Computed values

| compound | space group | system | functional | result | experiment |
|---|---|---|---|---|---|
| PbAl(OH)2F3 | P-1 | - | r2SCAN+rVV10 | computed band gap 5.02 eV | - |
| Pt$_2$AlSn$_2$ | P-4m2, No. 115 | wavelength: 633, thickness: 10 | PBEsol | chroma √(a*² + b*²) 16; solar-weighted absorptance of a planar surface 28 %; visible light transmission (VLT) at 10 nm film thickness 41 %; hyperbolic bandwidth 0.00 eV; reflectivity difference ΔR between polarisations at λ = 633 nm 10 points | - |
| KBi$_3$O$_6$ | R3, No. 146 | - | r2SCAN | mass per unit volume 7.54 g/cm3; energy relative to competing phases 17 meV per atom; E$_{coh}$ 3.74 eV per atom | - |
| Ca4Al4Si4H3 | P3m1 | - | isotropic Eliashberg theory in PBEsol | superconducting transition temperature from isotropic Eliashberg theory 0.7 K | - |
| KCo2As2 | I4/mmm | - | r2SCAN | electrical resistivity of a square nanowire 8 nm wide at 300 K (r2SCAN) 30.8 μΩ·cm | - |
| KAgO$_2$ | Cmcm, No. 63 | - | r2SCAN, averaged at 300 K | direction-averaged hole mass 3.12 m₀ | - |
| SrCdHfSnO$_6$ | R3, No. 146 | - | HSE06 | computed min. direct gap 4.09 eV; mass per unit volume 7.57 g/cm3; energy relative to competing phases 44 meV per atom | - |
| YNi2Sb2 | P4/nmm | - | r2SCAN | average volume per atom 19.2 A^3/atom | - |
| GeIBr | Pnma | - | r2SCAN | mass per unit volume 4.17 g/cm3; energy relative to competing phases 28 meV per atom; E$_{coh}$ 2.58 eV per atom | - |
| CuScTeSe | P21/m | - | HSE06 | magnetic moment 0.00 μB per atom | - |
| Cu$_2$HgSiS$_4$ | I-4, No. 82 | - | r2SCAN | mass per unit volume 5.21 g/cm3; E$_{coh}$ 3.55 eV per atom | Cu2HgSiS4 (wurtz-stannite, Pmn21): density 5.218 g/cm³ (300 K, X-ray) |
| Sr3WO4F4 | P-43m | - | r2SCAN | formation enthalpy -3.53 eV per atom | - |